DFT results

| Compound | Space group | Functional | Remark | Formation energy [eV per atom] | observed |
|---|---|---|---|---|---|
| rucklidgeite (PbBi2Te4) | R-3m | r2SCAN+rVV10 | doubtful: it includes the strain energy of another functional's geometry | -0.34 | formation enthalpy -150 kJ/mol |
| Al3InSb2Bi2 | Fmm2 | optB88-vdW | - | 0.02 | - |